First-principles data

rock-salt magnesium monoxide, Ti-for-Mg substitution, charge +1, 1 unpaired electron, no free-carrier scattering, 1e20 defects/cm³; r2SCAN + T-matrix and Boltzmann transport (remark: this method missed its lab check on dopants that give free carriers; leaves out scattering by the defect's spin or reorientation); mode-averaged phonon scattering rate at 2 THz due solely to defect-induced mass disorder 0.095 ns⁻¹; mode-averaged phonon scattering rate at 3 THz due solely to defect-induced mass disorder 0.61 ns⁻¹; mode-averaged phonon scattering rate at 4 THz due solely to defect-induced mass disorder 2.8 ns⁻¹; mode-averaged phonon scattering rate at 6 THz due solely to defect-induced mass disorder 52 ns⁻¹; mode-averaged phonon scattering rate at 8 THz due solely to defect-induced mass disorder 49 ns⁻¹; mode-averaged phonon scattering rate at 12 THz due solely to defect-induced mass disorder 15 ns⁻¹
alpha-gallium mononitride, Ni-for-Ga substitution, charge -1, 2 unpaired electrons, no free-carrier scattering, 1e20 defects/cm³; r2SCAN + T-matrix and Boltzmann transport (remark: this method missed its lab check on dopants that give free carriers; leaves out scattering by the defect's spin or reorientation); mode-averaged phonon scattering rate at 1 THz due solely to defect-induced mass disorder 0.0011 ns⁻¹; mode-averaged phonon scattering rate at 1.5 THz due solely to defect-induced mass disorder 0.0059 ns⁻¹; mode-averaged phonon scattering rate at 2 THz due solely to defect-induced mass disorder 0.019 ns⁻¹; mode-averaged phonon scattering rate at 3 THz due solely to defect-induced mass disorder 0.12 ns⁻¹; mode-averaged phonon scattering rate at 4 THz due solely to defect-induced mass disorder 0.58 ns⁻¹; mode-averaged phonon scattering rate at 6 THz due solely to defect-induced mass disorder 3.9 ns⁻¹
3C-SiC [F-43m], Y on Si's site, charge +1, 2 unpaired electrons, no free-carrier scattering, 1e20 defects/cm³; PBEsol (partly with r2SCAN force constants) + T-matrix and Boltzmann transport (remark: the same calculation in r2SCAN missed its lab check on dopants that give free carriers; leaves out scattering by the defect's spin or reorientation; from a small supercell, whose images affect the defect strongly); mode-averaged phonon scattering rate at 2 THz due solely to defect-induced mass disorder 0.43 ns⁻¹; mode-averaged phonon scattering rate at 3 THz due solely to defect-induced mass disorder 3.1 ns⁻¹; mode-averaged phonon scattering rate at 4 THz due solely to defect-induced mass disorder 18 ns⁻¹; mode-averaged phonon scattering rate at 6 THz due solely to defect-induced mass disorder 270 ns⁻¹; mode-averaged phonon scattering rate at 8 THz due solely to defect-induced mass disorder 86 ns⁻¹; mode-averaged phonon scattering rate at 12 THz due solely to defect-induced mass disorder 56 ns⁻¹
diamond (carbon), substitutional W, charge -1, 1 unpaired electron, no free-carrier scattering, 1e20 defects/cm³; HSE06 (partly with r2SCAN force constants) + T-matrix and Boltzmann transport (remark: the same calculation in r2SCAN missed its lab check on dopants that give free carriers; leaves out scattering by the defect's spin or reorientation; rough, as its electronic state depends on the k-points; the force constants are rough); mode-averaged phonon scattering rate at 4 THz due solely to defect-induced mass disorder 24 ns⁻¹; mode-averaged phonon scattering rate at 6 THz due solely to defect-induced mass disorder 1300 ns⁻¹; mode-averaged phonon scattering rate at 8 THz due solely to defect-induced mass disorder 270 ns⁻¹; mode-averaged phonon scattering rate at 12 THz due solely to defect-induced mass disorder 78 ns⁻¹; mode-averaged phonon scattering rate at 16 THz due solely to defect-induced mass disorder 55 ns⁻¹; mode-averaged phonon scattering rate at 24 THz due solely to defect-induced mass disorder 75 ns⁻¹
alpha-Al2O3 [R-3c], Bi on Al's site, charge +2, no free-carrier scattering, 1e20 defects/cm³; r2SCAN + T-matrix and Boltzmann transport (remark: this method missed its lab check on dopants that give free carriers); mode-averaged phonon scattering rate at 2 THz due solely to defect-induced mass disorder 6.3 ns⁻¹; mode-averaged phonon scattering rate at 3 THz due solely to defect-induced mass disorder 130 ns⁻¹; mode-averaged phonon scattering rate at 4 THz due solely to defect-induced mass disorder 520 ns⁻¹; mode-averaged phonon scattering rate at 6 THz due solely to defect-induced mass disorder 78 ns⁻¹; mode-averaged phonon scattering rate at 8 THz due solely to defect-induced mass disorder 69 ns⁻¹; mode-averaged phonon scattering rate at 12 THz due solely to defect-induced mass disorder 43 ns⁻¹
IGZO [R3m], Gd-for-In substitution, ordered model, neutral, 1e20 defects/cm³; HSE06 (partly with r2SCAN force constants) + T-matrix and Boltzmann transport (remark: the same calculation in r2SCAN missed its lab check; the real, disordered material conducts heat much less well); mode-averaged phonon scattering rate at 0.5 THz due solely to defect-induced mass disorder 0.0021 ns⁻¹; mode-averaged phonon scattering rate at 1 THz due solely to defect-induced mass disorder 0.036 ns⁻¹; mode-averaged phonon scattering rate at 1.5 THz due solely to defect-induced mass disorder 0.23 ns⁻¹; mode-averaged phonon scattering rate at 2 THz due solely to defect-induced mass disorder 1.0 ns⁻¹; mode-averaged phonon scattering rate at 3 THz due solely to defect-induced mass disorder 11 ns⁻¹; mode-averaged phonon scattering rate at 4 THz due solely to defect-induced mass disorder 15 ns⁻¹
beta-trisilicon tetranitride, K-for-Si substitution, charge -3, K relaxed off the site, like an interstitial beside a vacancy, no free-carrier scattering, 1e20 defects/cm³; HSE06 (partly with r2SCAN force constants) + T-matrix and Boltzmann transport (remark: the same calculation in r2SCAN missed its lab check on dopants that give free carriers; this method makes the pure crystal's conductivity far too high; rough, as a distortion around the defect is nearly unstable); mode-averaged phonon scattering rate at 2 THz due solely to defect-induced mass disorder 0.020 ns⁻¹; mode-averaged phonon scattering rate at 3 THz due solely to defect-induced mass disorder 0.15 ns⁻¹; mode-averaged phonon scattering rate at 4 THz due solely to defect-induced mass disorder 0.38 ns⁻¹; mode-averaged phonon scattering rate at 6 THz due solely to defect-induced mass disorder 3.1 ns⁻¹; mode-averaged phonon scattering rate at 8 THz due solely to defect-induced mass disorder 9.3 ns⁻¹; mode-averaged phonon scattering rate at 12 THz due solely to defect-induced mass disorder 9.4 ns⁻¹
wurtzite indium mononitride [P6$_3$mc], Mo-for-In substitution, charge +3, no free-carrier scattering, 1e20 defects/cm³; PBEsol (partly with r2SCAN force constants) + T-matrix and Boltzmann transport (remark: the same calculation in r2SCAN missed its lab check on dopants that give free carriers; the change in the bonds probably reaches beyond the atoms calculated; from a small supercell, whose images affect the defect strongly; the host's gap nearly or wholly closes in this functional); mode-averaged phonon scattering rate at 0.5 THz due solely to defect-induced mass disorder 0.00058 ns⁻¹; mode-averaged phonon scattering rate at 1 THz due solely to defect-induced mass disorder 0.0095 ns⁻¹; mode-averaged phonon scattering rate at 1.5 THz due solely to defect-induced mass disorder 0.052 ns⁻¹; mode-averaged phonon scattering rate at 2 THz due solely to defect-induced mass disorder 0.20 ns⁻¹; mode-averaged phonon scattering rate at 3 THz due solely to defect-induced mass disorder 2.1 ns⁻¹; mode-averaged phonon scattering rate at 4 THz due solely to defect-induced mass disorder 3.5 ns⁻¹